DFT results

Formula  Space group  System  Functional  Remark  Result
CO adsorbed on chlorinated monoclinic HfO2(-111), with 2.3 terminal Cl and 6.9 bridging Cl per nm²  -  coverage 0.76 per nm², intact  r²SCAN+rVV10  -  deformation energy of the surface 0.00 eV; deformation energy of the adsorbate 0.00 eV; interaction energy of the deformed adsorbate and surface -0.15 eV; nonlocal dispersion term of the adsorption energy -0.09 eV; zero-point energy change on adsorption 0.02 eV; highest harmonic wavenumber of the adsorbate 2199 cm-1
gas-phase dissociative ionization e⁻ + Mo(SiMe3)F5 → MoF5⁺ + SiMe3 + 2 e⁻  -  -  r²SCAN-D4//ωB97X-D3(BJ)  not checked against measurements; the neutral has a lower form  thermochemical threshold energy at 0 K 11.20 eV
quartz (O2Si)  P3221  Os_{Si} defect, M_tot = 3 μ_B at q = -1, M_tot = 2 μ_B at q = -2, metastable state at q = -1  HSE06  such barriers missed their lab check, and real ones can be far lower  classical capture barrier from the configuration-coordinate curves (electron capture at charge -1) 0.36 eV; Marcus capture barrier (electron capture at charge -1) 0.16 eV
Hf(OiPr)4 adsorbed on TiN(111), with a full layer of O in the places of the next N  -  coverage 0.68 × 10¹⁴ cm⁻², molecular state  vdW-DF2  an idealized termination; at best metastable, as a reacted form is lower in r2SCAN+rVV10; a bond of the surface opens  shortest bond from adsorbate O to surface Ti 1.98 Å
gaseous MoO2F⁺  -  singlet, cation of: fluorodioxomolybdenum  ωB97X-D3(BJ)  -  Hirshfeld charge on the Mo atom 1.46 e; Hirshfeld charge on each O atom -0.16 e; Hirshfeld charge on the F atom -0.14 e
bare Cu(111) slab  -  reaction [C4H9S]* + AlCl3 → Cl* + [C4H9S]AlCl2 at a full inhibitor layer of butanethiol (bound by BuSH → C4H9S* + ½ H2; 6.1 per nm²), A = 1.48 nm², P = 10 Pa  transition-state theory on r²SCAN+rVV10  not checked against measurements; with estimated vibrations  Arrhenius activation energy of the reaction from the adsorbed state (250 °C) 2.02 eV; log10 of the prefactor of the reaction from the adsorbed state in s⁻¹ (250 °C) 12.7; log10 of the rate constant of the reaction from the adsorbed state in s⁻¹ (250 °C) -6.7; log10 of the reverse rate constant in s⁻¹ (250 °C) 11.3; log10 of the reaction probability per collision (250 °C) -20.0
In4AsP3  P-43m  interstitial N, an ordered alloy  HSE06  a lower state may be missing; this method missed its lab check on levels  zero phonon line (electron capture at charge +1) 0.83 eV; relaxation energy (electron capture at charge +1) 0.28 eV; mean phonon energy (electron capture at charge +1) 35 meV; lower bound on the Huang Rhys factor (electron capture at charge +1) 8.0; classical barrier to nonradiative capture (electron capture at charge +1) 0.27 eV; emission peak if radiative (electron capture at charge +1) 0.55 eV
rutile GeO2  -  As_{Ge}-H_{i} complex, charge-state-specific ground-state geometry  r²SCAN  the pair may not be bound; not checked against measurements  relaxation volume (charge +2, Fermi level at the valence band top) 3.5 Å³; relaxation volume (charge +2, Fermi level at the conduction band bottom) 19.9 Å³; slope of the formation energy with tensile biaxial strain in the (001) plane (charge +2, Fermi level at the valence band top) -95 meV/%; slope of the formation energy with tensile strain under uniaxial stress along [100] (charge +2, Fermi level at the valence band top, minimum over orientations) -65 meV/%; slope of the formation energy with tensile strain under uniaxial stress along [100] (charge +2, Fermi level at the valence band top, maximum over orientations) 15 meV/%
cubic CdS  F-43m  Cl_{i} defect, chemical potentials referenced to the elemental phases  r²SCAN with HSE06 band edges  a lower state may be missing; not checked against measurements  formation energy with Fermi level in mid gap 0.99 eV; most stable charge with Fermi level in mid gap 1 e
reaction Ru(CF3C(O)CC(CF3)O)(hfac)* → Ru(hfac)* + CF3C(O)CC(CF3)O* on Ru(0001)  -  hfac: hexafluoroacetylacetonate  harmonic transition-state theory on rev-vdW-DF2  this method missed its lab check on barriers; the barrier may be too low, as DFT didn't follow the whole path; DFT didn't follow the whole path  log10 of the forward rate constant in s⁻¹ (200 °C) 3.7; log10 of the forward rate constant in s⁻¹ (300 °C) 5.5; log10 of the forward rate constant in s⁻¹ (400 °C) 6.7; log10 of the backward rate constant in s⁻¹ (300 °C, per site at unit coverages) 6.8
amorphous phase of In-Ga-Zn-O with 2:1:1 cation stoichiometry  -  O atom (bonded to 1 In, 1 Ga and 2 Zn at 1.88 to 2.40 Å), no defects, quench #3  HSE06 on r²SCAN geometries  such values missed their lab check; a learned potential made the glass  quadrupole coupling C_Q of ¹⁷O 3.99 MHz
vacant O site in a stack of non-crystalline SiO2 between TaN(001) contacts with 4.0×10¹⁴ more O atoms per cm²  -  2.2 Å from the terminating plane of the electrode at interface 1, local bonding 1 Si + 1 Ta, density per area 8.0×10¹³ cm⁻²  r²SCAN  one site in one model; only its sign was checked against measurements  shift of the electron barrier (positive if the effective work function rises) 0.25 eV